Calculated properties

[DFT (PBEsol)] monoclinic In₂Al₂N₃P [Pm, No. 6], V_N⁰ defect (site 1 of 3), supercell of 32 atoms: electronic density of states near the Fermi level (within about 0.4 eV) = 0.130 states/eV per atom
[HSE06 hybrid DFT] trigonal AgZnIn [P3m1, No. 156], In_Zn⁰ defect, supercell of 27 atoms: electronic density of states near the Fermi level (within about 0.4 eV) = 0.294 states/eV per atom
[r2SCAN meta-GGA] D019 Mg₃Y, Mg_Y⁰ defect, supercell of 24 atoms: average nearest-neighbor outward relaxation at the defect site = -0.044 Å, max. displacement of host atoms = 0.254 Å
[r2SCAN meta-GGA] hexagonal ScAgGa [P6₃/mmc, No. 194]: electronic density of states near the Fermi level (within about 0.2 eV) = 0.654 states/eV per atom
[r2SCAN meta-GGA] Zr₂NbSe₆, I_Se defect (next to 1 Nb and 2 Zr) in a sheet, 1 of 18 replaced: vertical height h between the lowest and highest atoms = 3.613 Å, mean dopant-site bond length (CN = 3) = 3.004 Å
[HSE06 hybrid DFT] tetragonal Cs₂MoOF₅ [I4mm, No. 107], (1 0 0) surface plane, t_film = 12.9 Å: ionisation energy = 5.8 eV
[r2SCAN+rVV10] Ni3Ti-type TiPd₃: electronic density of states near the Fermi level (within about 0.4 eV) = 0.444 states/eV per atom
[DFT (PBEsol)] orthorhombic RbKAuSb [Amm2, No. 38], Pb_Au defect, 1 of 8 replaced: cell spin magnetic moment = 1 μB, largest atomic spin magnetic moment = 0.211 μB